crystal	system	theory	remark	interfacial N–Mo contact density (N in the film, Mo in the electrode) [per nm²]	closest N(film)···Mo(electrode) contact [Å]	average N–Mo contact length (N in the film, Mo in the electrode) [Å]	interfacial Ga–Mo contact density (Ga in the film, Mo in the electrode) [per nm²]	closest Ga(film)···Mo(electrode) contact [Å]	average Ga–Mo contact length (Ga in the film, Mo in the electrode) [Å]
a shorted capacitor of wurtzite Al0.67Sc0.33N (0001) between Mo(110) electrodes	8 cation planes thick, ordered alloy with zigzag chains of the rarer cation, bcc Mo strained to fit the film, single domain, with Ga in place of all the outermost cations at its top interface, polarized away from the top interface, at the interface that the polarization points away from	r2SCAN+rVV10	not checked against measurements; an interface reacted	25.3	1.99	2.20	25.3	2.52	2.91